compound  case  method  result
clean α-Al2O3(0001) surface  etch step SF4(g) → F (on 1 Al) + SF3 (near the surface, with no covalent bond to it), where the SF3 is held as a cation (SF4 breaking its S-F bond), 1.37 nm² cell  r2SCAN+rVV10  scissile F–S bond length in the transition structure 2.25 angstrom
Nb (110) surface, no adsorbates  etch step SF6(g) → 5 F (each on 3 Nb) + SF (on 3 Nb) (SF6 breaking its S-F bond), 1.23 nm² cell  r2SCAN+rVV10  F-S separation at the saddle point (bond broken in the reaction) 1.64 angstrom; lower limit of the imaginary vibrational frequency at the transition state 97 cm^-1